Calculated properties

Formula  Space group  System  Functional  Remark  Result  measured
FeSi2  Fm-3m  -0.5% biaxial strain in the (111) plane  MACE-MPA-0 (machine-learned potential)  without LO-TO splitting  highest phonon wavenumber at q = 0 (without LO–TO splitting) 279 1/cm  -
Sr2FeO2F2  I4/mmm  -3.6% uniaxial strain along [110]  r2SCAN meta-GGA  without LO-TO splitting  highest phonon wavenumber at q = 0 (without LO–TO splitting) 542 1/cm  -
MgCu2SiS4  Pmn21  -3.6% biaxial strain in the (010) plane, other dimensions held  DFT (PBEsol)  -  total energy per atom referenced to zero strain 30.62 meV/atom; mean in-plane stress (negative in compression) -7.923 GPa  -
SrAsH  P21/m, no. 11  -  HSE06 hybrid DFT  -  computed Eg (direct) 1.394 eV  -
TiC  P-6m2, no. 187  -  HISS  without LO-TO splitting  highest phonon wavenumber at q = 0 (without LO–TO splitting) 396 1/cm  -
Hg4SSeTe2  I-42m, no. 121  uniaxially strained by -2.4% along [110]  DFT (PBEsol)  -  cell volume per atom 30.4 Å^3/atom  -
GeSi2  I-4m2, no. 119  uniaxially strained by -2.4% along [001]  DFT-LDA  -  total energy per atom referenced to zero strain 4.165 meV/atom; uniaxial normal stress (compression negative) -2.598 GPa  -
Co3Ge  Pm-3m, no. 221  -  r2SCAN meta-GGA  doubtful: the cells may be in different spin or electronic states, so their differences needn't come from the stated change  N(E) within ~0.4 eV of EF 1.083 states/eV per atom; spin polarisation in the vicinity of the Fermi level -59.15 %; max. atomic spin moment ms 1.715 μB  -
zinc-blende ZnSe  -  uniaxially strained by -1.5% along [111]  DSH  -  computed energy band gap 2.80 eV  unstrained ZnSe (F-43m): band gap 2.8 eV (0 K)
SiSn  P-6m2  at 2 GPa  r2SCAN meta-GGA  -  relative volume change -2.905 %  -
LiScI4  P2/m  -  rVV10  without LO-TO splitting  highest phonon wavenumber at q = 0 (without LO–TO splitting) 266 1/cm  -
ZnTiF6  Fm-3m, no. 225  -  PBEsol+U  doubtful  CBM effective mass 6.47 mₑ  -
Mg4SO3  Amm2, no. 38  -  SCAN+rVV10  -  formation enthalpy -2.51 eV/atom  -
Cs2K2NaLi3Te4  Fmm2  -  r2SCAN meta-GGA  -  formation enthalpy -1.23 eV/atom  -
Cd4BeS4Se  R3m, no. 160  -  SG4  -  CBM effective mass 0.13 mₑ  -
PbAg2Se2  P-3m1  -  rSCAN  doubtful: it includes the strain energy of another functional's geometry  formation enthalpy -0.31 eV/atom  -
Nb3CuN  Pm-3m  -  DFT-LDA  -  computed energy band gap 0.00 eV  -
CsErS2  R-3m, no. 166  biaxially strained by -2.4% in the (0001) plane  PBEsol+SOC  -  computed energy band gap 0.00 eV  -
In3Ga2AlSb6  P3m1  -  DFT (PBEsol)  -  bulk elastic modulus 46 GPa  -
Cu2CdHfSe2Te2  Fmm2, no. 42  -  SevenNet-0 (machine-learned potential)  -  cell volume per atom 27.9 Å^3/atom  -
Ba4Zn  I4/m, no. 87  -  PET-OMAD-S (machine-learned potential)  -  bulk elastic modulus 10 GPa  -
RbSrCO3F  P-6m2, no. 187  biaxially strained by +1% in the (10-10) plane  r²SCAN+D3(BJ)-ATM  -  total energy per atom referenced to zero strain 1.038 meV/atom; mean in-plane stress (negative in compression) 0.988 GPa  -
Ta3Nb3MoW2Mn3  Imm2, no. 44  -  r2SCAN meta-GGA  -  ρ 12.90 g/cm³; mean nearest-neighbor separation 2.720 angstrom; a 4.451 angstrom; length of lattice vector b 13.34 angstrom; cell parameter along the c axis 6.288 angstrom; average bond length from Mo to its 8 closest atoms 2.719 angstrom  -
ZrNbCB  P4/mmm, no. 123  -  MACE-MPA-0 (machine-learned potential)  -  G_VRH 156.6 GPa; Young's modulus E in the Hill approximation 387.5 GPa; C11 429.4 GPa; C12 168.9 GPa; C13 115.9 GPa; C33 553.9 GPa  -